Formula	Space group	Case	Functional	Result
ordered In0.75Al0.25N	R3m, no. 160	Pb incorporated on the In sublattice (Pb_In) (site 1 of 3), substitution level 1/12	DFT-PBE	lattice constant a 3.464 Å; lattice constant c 34.35 Å; mean distance from the doped site to its 4 nearest neighbours 2.229 Å; change in volume per atom 1.325 %
zinc tin nitride (ZnSnN2)	R3m, no. 160	neutral H in an interstitial position (H_i), 28 atoms per supercell	DFT (LDA)	theoretical gap between filled and empty levels 0.000 eV
Co-Ni compound CoNi	R-3m, no. 166	(11-20) face, film 4.9 angstroms in thickness	DFT-PBEsol	surface energy 2.8 J/m2
ordered Hg0.5Zn0.5Te (11-20)	R3m, no. 160	film 6.8 angstroms in thickness	DFT-PBE	ionization potential 5.1 eV